## BiAs3S6 in P2_1/m, No. 11, free-standing 2D crystal, 1 layer thick
r2SCAN+D3(BJ) results
electron affinity (EA): 4.5 eV

## Ta2MoZn in P4/mmm, No. 123, Ta_Zn (q = 0), calculated in a cell of 32 atoms
DFT-PBEsol results
DOS near EF (about ±0.4 eV): 0.557 states/eV per atom

## UCu2Ge2 in I4/mmm, No. 139, Zn_Ge, substituted fraction x = 1/10
DFT-PBEsol results
DOS near EF (about ±0.4 eV): 1.390 states/eV per atom
spin polarization P close to the Fermi level: 74.38 %
total spin moment ms of the cell: 11.97 μB
largest local spin magnetic moment μ_spin: 2.076 μB

## Y2Sb in I4/mmm, No. 139, Ge_Sb, substituted fraction x = 1/10
hybrid DFT (HSE06) results
energy of substitution: 0.7 eV

## Ba3Hf2MnO9 in P-3m1
OFR2 results
largest local spin magnetic moment μ_spin: 2.678 μB

## RuIr3O8 in Immm, No. 71, O_i (q = 0), calculated in a cell of 24 atoms
DFT-PBEsol results
DOS near EF (about ±0.4 eV): 0.485 states/eV per atom

## InGa6P7 in P1, No. 1, Si_P (site 4 of 4), substituted fraction x = 1/21
DFT-PBEsol results
remark: doubtful
energy of substitution: 1.7 eV

## (11-20) KN3 surface in R-3m, No. 166, 10.3 Å slab
N12-SX results
calculated E_gap: 4.5 eV

## Y2HfN3 in P-3m1, No. 164, Va_N (q = 0) (next to 3 Hf and 3 Y), supercell size: 24 atoms, reference: pure elements
DFT-PBEsol results
E_form: 4.1 eV

## Ca3Au4Zn2In2 in P-3m1, No. 164
DFT-PBEsol results
DOS near EF (about ±0.4 eV): 0.471 states/eV per atom

## (10-11) V2Ru surface in P-3m1, No. 164, 10.7 Å slab
HSE12s results
DOS near EF (about ±0.2 eV): 0.636 states/eV per atom

## Cs2CaZn2Se4 in C2/m
vdW-DF-C09 results
formation energy from the elements: -1.3 eV per atom

## MoPd5Cu2 in Fmmm, No. 69
PBEsol+DMFT results
largest lasting magnetic moment of any d shell in the paramagnetic regime: 0.822 μB
max. instantaneous d moment: 2.010 μB
effective mass enhancement: 1.386

## GaAl4P2As3 in I-4m2, (100) surface, 7.9 Å film
hybrid DFT (HSE06) results
average nearest-neighbor distance: 2.385 angstrom
distance between the top and bottom atomic planes of the slab: 6.630 angstrom
separation of the closest pair of atoms: 2.331 angstrom

## Mg2Sn3ZnO6 in Pm, neutral Mg vacancy (site 1 of 2), 24-atom cell
r2SCAN+D3(BJ) results
remark: doubtful: the moment doesn't fit the electron count, so bands are partly filled on this k-mesh
total spin moment ms of the cell: 1.25 μB
largest local spin magnetic moment μ_spin: 0.175 μB

## Ti2NbGe6 in C222, (001) surface, 13.5 Å film
vdW-DF2 results
DOS near EF (about ±0.2 eV): 0.707 states/eV per atom

## WTi5C4Si2 in P3m1, No. 156, Ga_Si (next to 6 Ti), substituted fraction x = 1/8
SevenNet-0 (machine-learned potential) results
energy of substitution: -0.1 eV

## (010) Ag2HgGeS3Se surface in Cm, No. 8, 11.9 Å slab
hybrid DFT (HSE06) results
ionization energy: 6.6 eV

## BaMgSeSO8 in R3, No. 146
DFT (r2SCAN) results
calculated E_gap: 4.9 eV

## InGa5TeSe5 in Cm, No. 8, free-standing 2D crystal, 2-layer
r2SCAN+rVV10 results
remark: doubtful
electron affinity (EA): 3.8 eV

## (001) SrAgBi surface in Pnma, No. 62, 12.7 Å slab
DFT-PBEsol results
remark: doubtful
work function Φ: 2.5 eV

## Co2Pt3Ni in P4/mmm, No. 123
EAM (force field) results
elastic constant C44: 92.93 GPa
isotropic Poisson ratio (VRH): 0.373

## MgAg5Zn in P4/mmm, No. 123, Zn_Ag (q = 0) (11-fold site), supercell size: 28 atoms, reference: pure elements
r2SCAN+D3(BJ)-ATM results
E_form: 0.1 eV

## RbSc2F7 in Cmmm, No. 65
SevenNet-l3i5 (machine-learned potential) results
K0: 73 GPa